Computed values

crystal & space group & system & method & remark & result \\
\hline
H–Si(100)(2×1) with one Si–H bond per dimer atom & - & band of the rock of CH3 bonded to C (mixed with the skeletal bend at Mo bonded to three N and Si; skeletal bend at C bonded to three C and N; the 4th highest in wavenumber of 5 such; one mode per cell) at the reacting site after the step Si-H* + Mo(NtBu)2(NMe2)2 → Si-Mo(NtBu)2(NMe2)* + HNMe2, 1.2 nm² surface cell & PBEsol & not checked against measurements; the product may have lower forms; rough, from few k-points & IR band intensity per simulation cell (sum over both field directions parallel to the surface) 0.2 km/mol \\
indium zinc oxide (amorphous, 5 In per 1 Zn) & - & Zn atom (bonded to 3 O; to 4 O without the defect; 1.61 Å from the defect) at an O vacancy with one H 2.3 Å away (charge -1; as H on metal; the missing O was bonded to 1 In and 2 Zn; the metals nearest to the vacant site are Zn at 1.5 Å, Zn at 1.6 Å, In at 1.8 Å, In at 3.0 Å and In at 3.7 Å) & r2SCAN & not checked against measurements; a learned potential made the glass; it may ionize in a larger cell; metals trap two of the electrons, and in HSE06 such forms are almost never as stable as charge +1; without the cell's charged background, about 0.2 eV higher per unit of positive charge; with the core hole its sign may differ & Zn 1s binding energy shift without final-state effects, relative to the Zn average in the defect-free film 0.68 eV; initial-state zinc 1s core-electron binding energy minus that of the same atom without the defect 1.11 eV \\
otherwise H-covered Ge(001)-2×1 & - & reaction Si2H5* + H* → SiH2* + SiH4(g) (elimination from an adsorbed fragment; the group's SiH3 leaves with the other site's H, and its Si atom bonds to that site) at neighbouring atoms of two dimers in one row (Ge-Si2H5 and Ge-H), 2.56 nm² cell & HSE06-D3(BJ)//r²SCAN+rVV10 with a CCSD(T) cluster correction & not checked against measurements & energy of reaction to the separated products 1.11 eV; ΔE$_{rxn}$ (adsorbed products, before desorption) 0.88 eV; energy cost of desorbing the gaseous product from the surface 0.23 eV \\
vacancy-compensated Y-doped Pca2₁ HfO$_2$ (Y on 12.5% of cation sites, vacancies on 3.12% of O sites) with the dopants filling adjacent cation planes normal to b in turn & - & Hf$_{28}$Y$_4$O$_{62}$ periodic cell, no epitaxial constraint, relaxed lattice & r2SCAN & not checked against measurements & mean optical dielectric constant 4.57 \\
Al2O3 on cation-terminated In0.5Ga0.5As(001) & - & Al atom (bonded to 4 O at 1.71 to 1.80 Å; 1.8 Å from the defect's centre; 1.8 Å into the amorphous Al2O3 from the interface) at an O vacancy (charge 0; at the interface) in a stack & PBEsol ΔSCF on HSE06 geometries & atoms' shifts narrowly missed their lab check; one small model of the interface; the alloy is an ordered stand-in; includes a wider rearrangement of the stack; its carriers may lie in a trap of the stack's own; atoms move off their sites; the frozen core made Al's shifts 12% off in test molecules & defect-induced shift in the Al 2p binding energy of the same atom 0.64 eV; initial-state term of ΔE$_B$(Al 2p) relative to the same atom in the defect-free model 0.60 eV; contribution of final-state screening to the aluminum 2p XPS shift compared with the same atom without the defect 0.04 eV \\
amorphous form of HfOF$_2$ & - & ligand transfer F* + AlCl(CH3)2 → Cl* + AlF(CH3)2, which hands Cl to a top Hf atom (originally bonded to 6 F), 1.39 nm² supercell & rev-vdW-DF2//r²SCAN+rVV10 & not checked against measurements; one site of one small amorphous model & pre-reaction adsorption energy, negative for a bound state -1.64 eV; E$_{rxn}$, isolated reactants to isolated products 0.03 eV; ΔE from separated reactants to adsorbed products, prior to desorption -1.73 eV; desorption energy of the gaseous reaction product 1.75 eV \\
InAl3P4 & P-43m & vanadium (V, which isn't a vacancy) on Al's site, an ordered alloy & HSE06 & this method missed its lab check & most positive thermodynamically stable charge state 1 e; lowest stable charge state -1 e \\
hexagonal lanthana & - & Ni at the La position ($\mathrm{Ni_{La}}$), charge +1, spin 2, about Cs symmetry, nucleus: La with 7 O at 2.32 to 2.68 Å, 5.97 Å from the atom with the most spin & HSE06 & a lower, rearranged state exists & spin density integrated over the atom's Voronoi cell 0.013 electrons; atomic s spin population ρ$_s$ (PAW sphere) 0.001 electrons; p contribution to the site's PAW-sphere spin magnetisation 0.011 electrons; integrated d spin density inside the atomic PAW sphere -0.002 electrons; atomic f spin population ρ$_f$ (PAW sphere) 0.003 electrons \\